- RbZn4P2As [P4/mmm]: DFT (LDA) V/N 20.0 Å^3/atom
- BaRuIrGe2 [F222]: DFT-PBEsol V/N 20.1 Å^3/atom